baddeleyite (zirconium oxide), niobium atom occupying a zirconium lattice site complexed with a lanthanum atom occupying a zirconium lattice site, charge -1, spin 1/2, about C1 symmetry, nucleus: Nb with 7 O at 1.98 to 2.29 Å, part of the defect and with the most spin
functional: HSE
remark: transition-metal guests' couplings missed their lab check; the orbital term is left out, and may be large
dipolar ⁹³Nb hyperfine coupling T (A∥ = A<sub>iso</sub> + 2T): -97.6 MHz